C [Fd-3m], In on C's site, charge 0, spin 1/2, about C3v symmetry, nucleus: C with 3 C at 1.49 to 1.51 Å and 1 In at 1.89 Å, 3.11 Å from the atom with the most spin, mean of 3 alike | DD-PBE0 on HSE06 geometries | isotropic ¹³C hyperfine coupling constant: 1.91 MHz | axial component b of the carbon-13 hyperfine tensor (A∥ = a + 2b): 5.45 MHz | integrated spin magnetization in the atom's Voronoi volume: 0.040 electrons
(001)-oriented anatase TiO2 after surface hydroxylation (4.7 × 10¹⁴ terminal OH groups/cm²), N atom (bonded to 2 C and Si, and to Ti of the surface) of intact adsorbed SiMe2(NMe2)2, adsorbed at an areal density of 0.78/nm² | r2SCAN on r2SCAN+rVV10 geometries (remark: the real surface's full reconstruction is left out; at best metastable, as a reacted form is lower) | initial-state Bader charge of N (no core hole): -1.45 e | Q_Bader of N (final state, incl. core-hole charge): -1.31 e | screening electrons gained by the adsorbate with the core hole (Bader count, which overstates charge transfer): 0.20
amorphous SiO2 with 4.1 OH per nm², gain peak (mostly the rock of CH3 bonded to C) in the infrared difference spectrum (after less before, reacting groups only, field normal to the surface, 20 cm-1 line width) of the step O-H* + SiMe3(NEt2) → O-SiMe2(NEt2)* + CH4, 1.5 nm² cell | r2SCAN+rVV10 (remark: not checked against measurements; one small patch, and a learned potential made the glass; the product may have lower forms) | per-cell gain in infrared absorption intensity, given as that of one equally tall line: 13 km/mol
unmodified GaN (10-10) surface, ordered monolayer of the phosphonic acid C10H6F17O3P (R-PO(OH)2 → RPO3H* + H*, R = 1H,1H,2H,2H-perfluorodecyl, H* on a surface anion), 3.04 × 10¹⁴ molecules/cm², 1 per cell | rev-vdW-DF2 (remark: this kind of calculation missed its lab check; protons moved, so the layer isn't quite the equation's product) | monolayer thickness (top atom of the uncoated surface to top atom of the molecules, excluding H): 13.9 angstrom
NiSi [Pnma], N-N pair (N off-centre on a vacant Ni site), MnP type structure, 96-site supercell, 5.44 Å apart, on lattice sites 4.08 Å apart, sharing no host neighbours, each N beside 3 Si and 1 Ni | PBEsol on rescaled r2SCAN geometries (remark: not checked against measurements; may include binding to the vacancy beside N; the interaction reaches far, so further shells and periodic images may matter) | binding energy Eb (positive values indicate an attractive interaction): 0.137 eV
m-HfO2, complex of a Si atom occupying a Hf lattice site and a W atom occupying a Hf lattice site, charge +1, spin 1/2, about C1 symmetry, nucleus: Si with 4 O at 1.64 to 1.71 Å, part of the defect, 3.82 Å from the atom with the most spin | HSE06 | integrated spin magnetization in the atom's Voronoi volume: 0.000 electrons
Ge vacancy near the SiO2/Ge(001) interface, 4.9 Å deep on the Ge side of interface 1, 4 Ge bonds at the site | HSE06 (remark: one site in one model) | total spin moment in charge state -4: 0.00 μ_B | shortest distance between Ge atoms on opposite sides of the vacancy, charge state -4: 2.95 angstrom
clean AlN(10-10) slab, N atom (in C2H6N; bonded to 2 C, and to Al of the surface) of reacted W(NtBu)2(NMe2)2 (split into C10H24N3W (on Al and N) and C2H6N (on Al)), adsorbed at an areal density of 0.59/nm² | HSE06 ΔSCF on r2SCAN+rVV10 geometries (remark: its lab check passed, but had no case like this; other products may be lower) | binding energy Eb of the nitrogen 1s level with respect to the vacuum level of the surface without adsorbates (calibrated to one measured line): 402.39 eV | N 1s binding energy shift relative to the substrate peak: 1.27 eV
β-Si3N4(0001) with 6.0 NH2 and 6.0 NH per nm², O atom (in C6H14O3V; bonded to V) of the adsorbed product of the step N-H* + VO(OiPr)3 → N-VO(OiPr)2* + iPrOH, coverage 0.67 per nm² | r2SCAN on r2SCAN+rVV10 geometries (remark: the product may have lower forms) | initial-state Bader charge of O (no core hole): -0.81 e
shorted FeCAP made of (111)-oriented Pca21 Hf0.5Zr0.5O2 and Ru(0001) electrodes, 6 cation planes thick, ordered alloy, hcp Ru strained to fit the film, abrupt single-domain model, polarization counted from cubic fluorite, with Hf in place of all the outermost cations at its top interface, polarized away from the top interface | LDA on r2SCAN+rVV10 geometries (remark: the same calculation in HSE06 missed its lab check) | electron injection barrier at the electrode from which the polarization points away: 1.44 eV | electron injection barrier at the electrode to which the polarization points: 1.70 eV | hole barrier height for polarization directed away from the interface: 2.53 eV | hole Schottky barrier height with polarization pointing toward the interface: 2.27 eV
CoSi2(111) (Si/Co/Si trilayer termination) + 0.9 O/nm² (adsorbed on the bare surface), reaction H2O(g) → O(surface) + H2(g), 1.10 nm² surface cell | rev-vdW-DF2//r2SCAN+rVV10 (remark: not checked against measurements) | cumulative average reaction energy up to this coverage, starting from zero: -0.17 eV
HfO2/SiO2 on Si0.5Ge0.5(001) strained to Si, Si atom (bonded to 1 O at 1.70 Å, 1 Si at 2.42 Å and 1 Ge at 2.47 Å; 0.0 Å from the defect's centre; at the Si0.5Ge0.5/SiO2 interface at the channel's lower face) at a Si dangling bond (backed by one Ge, one O and one Si) (charge -1; at the Si0.5Ge0.5/SiO2 interface at the channel's lower face) in a stack | HSE06 (remark: one small model of the interface; the alloy is an ordered stand-in) | q_Si (IAO, ground state): 0.24 e
hydroxylated MgO(111) surface carrying 13.1 bridging OH groups per nm², etch step *Mg + *OH + HCl(g) + H2O(g) → *Mg-Cl + H2O(g) + H2O(g) (HCl turning OH into H2O, with H2O as the proton's relay), 0.91 nm² surface cell | transition-state theory on RPBE//r2SCAN+rVV10 (remark: not checked against measurements; a higher saddle may lie on the way; a lower path may exist; the products lie above the transition state; the saddle covers only a later part of the step; the saddle may be that of another motion) | log₁₀ k (s⁻¹) for the step from an intermediate at 25 °C: 5.9 | log₁₀ k (s⁻¹) for the step from an intermediate at 250 °C: 9.1 | log₁₀ k (s⁻¹) for the step from an intermediate at 600 °C: 10.8
an extra Ni atom in amorphous Ta2O5, charge +1, Fermi level at mid-gap, mean over cells' lowest sites | r2SCAN+rVV10 on r2SCAN geometries (remark: not checked against measurements; a learned potential made the glass) | dissolution energy relative to bulk Ni: 0.15 eV | incorporation energy relative to an isolated Ni atom: -4.70 eV
amorphous indium-gallium oxide (1:2 In:Ga), O atom (bonded to 3 Ga at 1.89 to 2.05 Å), defect-free quenched configuration #3 | r2SCAN with semicore states (remark: such values missed their lab check; a learned potential made the glass) | ¹⁷O quadrupolar coupling constant C_Q: 6.00 MHz
aqueous-phase Ge–Si bond scission by HF + H3O⁺ in the SiGe model cluster GeH2(SiH3)-SiH3, 3 more H2O in the explicit shell, preassociated etchant at 1 mol/L, dissociative (bond breaks first) | r2SCAN-D4/SMD//B3LYP-D4 (remark: this method missed its lab check; the change with temperature is unreliable; ωB97M-V's barriers for Ge and SiGe are far above those from measured etch rates) | log10 of the reaction rate per bond in 1/s from the Eyring equation at 80 °C with the preassociated etchant complex at 1 M: -14.8
gaseous AlH3(PMe3), name: trihydrido(trimethylphosphine)aluminium | binary-encounter-Bethe (BEB) theory on G0W0 levels//ωB97X-D3(BJ) (remark: not checked against measurements) | total electron-impact ionization cross section Q_ion(10 eV): 0.00116 Å² | total electron-impact ionization cross section Q_ion(12 eV): 1.19 Å² | total electron-impact ionization cross section Q_ion(15 eV): 3.28 Å² | total electron-impact ionization cross section Q_ion(20 eV): 7.68 Å² | total electron-impact ionization cross section Q_ion(30 eV): 13.5 Å² | total electron-impact ionization cross section Q_ion(50 eV): 17.4 Å²
α-AlF3(01-12) with a single AlF3 ad-unit, reaction Al* + 3 F* + N2H4(g) → AlF3(N2H4)(g) at the added Al atom (originally bonded to 5 F), 1.92 nm² surface cell | rev-vdW-DF2//r2SCAN+rVV10 (remark: not checked against measurements) | energy of the overall reaction per atom removed: 1.13 eV
clean Ge(100)-p(2×2) buckled-dimer surface after addition of 1.6 F atoms per nm², recoil ejection of GeF from the surface, GeF group with 3 Ge–Ge bonds to the solid and its Ge at 1.68 Å below the outermost atom, launched as a whole with 5.713 eV along the outward normal, 1.28 nm² surface cell, T = 0 K, single trajectory | r2SCAN molecular dynamics | magnetisation integrated within the GeF group's atomic spheres at t = 15.78 fs: 0.00 μ_B | magnetisation integrated within the GeF group's atomic spheres at t = 33.19 fs: 0.00 μ_B | magnetisation integrated within the GeF group's atomic spheres at t = 52.72 fs: 0.17 μ_B | magnetisation integrated within the GeF group's atomic spheres at t = 75.6 fs: 0.19 μ_B | magnetisation integrated within the GeF group's atomic spheres at t = 105.02 fs: 0.18 μ_B | magnetisation integrated within the GeF group's atomic spheres at t = 134.44 fs: 0.19 μ_B
OH-terminated m-ZrO2(-111) (4.5 bridging OH nm⁻²), C atom (in C6H4N3; bonded to H and 2 C; one of 4 alike) of reacted benzotriazole (split into C6H4N3 (on Zr) and H (on O)), adsorbed at an areal density of 0.75/nm² | r2SCAN ΔSCF on r2SCAN+rVV10 geometries (remark: not checked against measurements; other products may be lower) | core-level C 1s binding-energy shift (relative to C bonded to H and 2 C in gaseous benzotriazole, a mean over 4 such atoms): -0.98 eV | initial-state part of the C 1s shift (relative to C bonded to H and 2 C in gaseous benzotriazole, a mean over 4 such atoms): 0.03 eV | final-state (screening) part of the C 1s shift (relative to C bonded to H and 2 C in gaseous benzotriazole, a mean over 4 such atoms): -1.01 eV
amorphous In2O3, O atom (neighbours In at 2.16 Å (which has 5 O), In at 2.19 Å (5 O), In at 2.24 Å (5 O); 2.52 Å from the defect) at an O vacancy with one H 3.3 Å away (charge -1; as H on metal; the missing O was bonded to 3 In; the metals nearest to the vacant site are In at 1.4 Å, In at 1.9 Å, In at 2.3 Å, In at 3.1 Å and In at 3.8 Å) | r²SCAN (remark: not checked against measurements; a learned potential made the glass; metals trap two of the electrons, and in HSE06 such forms are almost never as stable as charge +1; without the cell's charged background, about 0.2 eV higher per unit of positive charge; with the core hole its sign may differ) | initial-state ΔBE(O 1s) vs. the O mean in the defect-free film: -0.85 eV | initial-state O 1s core-level shift (CLS) from the same atom's binding energy in the pristine structure: -0.74 eV
amorphous 3:1:1 indium-gallium-zinc oxide, Ga atom (bonded to 4 O; 3.20 Å from the defect) at interstitial H (charge -1; as H on metal; nearest metals In at 1.9 Å, In at 1.9 Å, Ga at 3.2 Å, Ga at 3.3 Å and Ga at 3.3 Å) | r²SCAN (remark: such values missed their lab check; a learned potential made the glass; usually not the lowest form at this charge) | ⁷¹Ga quadrupolar coupling constant C_Q: -18.8 MHz | asymmetry ηQ of the quadrupole coupling tensor: 0.71
zinc-blende GaP, complex of a N atom occupying a P lattice site and a S atom occupying a P lattice site, charge 0, spin 1/2, about Cs symmetry, nucleus: P with 4 Ga at 2.35 to 2.43 Å, 2.43 Å from the atom with the most spin, mean of 2 alike | HSE06 (remark: this charge is never the stable one) | integrated spin magnetization in the atom's Voronoi volume: 0.046 electrons | s-orbital spin population in the atom's PAW sphere: 0.005 electrons | site-projected net spin of p character (PAW sphere): 0.017 electrons | Nd↑ − Nd↓ in the atom's PAW sphere: 0.002 electrons
water-solvated [Y(C2O4)(OH)(H2O)5] complex, dodecahedral, singlet, ligand bound by 2 carboxyl O; ligand, in any protonation state: oxalate | ωB97M-V/SMD//B3LYP-D4 with no outer waters | minimum WBI of the Y–O bonds to the ligand's carboxyl donor atoms: 0.36 | highest Wiberg bond index for coordination of the ligand's carboxyl oxygen to yttrium: 0.38 | Wiberg index for the yttrium–hydroxide bond: 0.64 | min. Y–O(aqua) Wiberg bond order (WBO): 0.25 | WBI_max(Y–OH₂): 0.28
the reaction Al(N(CH3)2)2(Cp)* → Al(N(CH3)2)2* + (Cp)* on Al/Rh-terminated RhAl(110) | optB88-vdW//rev-vdW-DF2 (remark: the same calculation in rev-vdW-DF2 missed its lab check; an adsorbate's ring lies on the surface, and has nearly left its metal; an earlier saddle may be higher; the top lies below the separated reactants or products) | forward activation barrier from the adsorbed reactant: -0.10 eV
bond cleavage in CH3CH2OH* to yield CH3CHOH* and H* on Rh(111) with an acetylacetonate adlayer of 1.9 ligands nm⁻², 1.57 nm² cell, acac: acetylacetonate | r2SCAN+rVV10//rev-vdW-DF2 (remark: not checked against measurements; the slab's lower magnetic state isn't used) | energy change of the surface reaction, each species adsorbed on its own: 0.21 eV
Ga at the As site near the cation-terminated In0.5Ga0.5As(001) interface with Al2O3 on top, 2.6 Å into the In0.5Ga0.5As from interface 1, the upper cation-terminated (001) face of In0.5Ga0.5As against Al2O3, site bonded to 2 Ga + 2 In | r²SCAN (remark: one site in one model; includes a wider rearrangement of the stack; not converged with the cell's size; its depth differs with its charge; the same calculation in HSE06 missed its lab check) | disproportionation energy U_eff for 2 D^q → D^(q+1) + D^(q−1), q = +1: -0.60 eV | disproportionation energy U_eff for 2 D^q → D^(q+1) + D^(q−1), q = 0: 1.11 eV
gas-phase ligand-exchange TS for IrHF5 + AlH3 → IrH2F4 + AlH2F, quartet path, step 1 of 2 | ωB97X-D3(BJ) | modulus of the imaginary frequency ω‡: 324 1/cm | r_F–Al (extra reactant–reactant bond): 1.88 angstrom | F-Al MBO (additional reactant–reactant bond): 0.53 | overall charge on the first reactant's atoms by Hirshfeld (stockholder) partitioning: -0.11 e | fragment spin population of reactant 1: 2.01
amorphous indium-gallium oxide (1:1 In:Ga), metal atom (of those within 4 Å) whose 1s level changes most at an O vacancy (charge +2) | r2SCAN ΔSCF (remark: not checked against measurements; a learned potential made the glass; some sites include a lasting rearrangement of the glass) | 1-standard-deviation spread of the Ga 2p XPS chemical shift over the 11 sites at which that atom is gallium: 0.47 eV
ordered Mg0.5Zn0.5O [Pmc2_1], Cu atom occupying a Mg lattice site, ordered alloy | r²SCAN | Bader charge of the Cu atom in charge state +1: 1.32 e | Bader charge of the Cu atom in charge state 0: 1.15 e | Bader charge of the Cu atom in charge state -1: 0.66 e
the aqueous equilibrium [La(H3SiO4)(H2O)7]²⁺ + H3SiO4⁻ ⇌ [La(H3SiO4)2(H2O)6]⁺ + H2O, ligand, in any protonation state: silicate | PBE0-D3(BJ)/SMD//B3LYP-D4 with 12 explicit outer waters (remark: the same calculation in ωB97M-V/SMD missed its lab check; the method's mean absolute error on like measurements is 3.3 log units) | decadic logarithm of the complexation constant at 25 °C: 1.1
the aqueous equilibrium [Zr(OH)4(H2O)2] + C8H6O4 ⇌ [Zr(C8H4O4)(OH)2(H2O)3] + H2O, ligand, in any protonation state: phthalate | LC-ωPBE-D3(BJ)/SMD//B3LYP-D4 with no outer waters (remark: not checked against measurements, and ωB97M-V/SMD's mean absolute error on binding constants is 9.3 log units) | logarithm of the equilibrium constant (log_10 K) at 25 °C: 7.6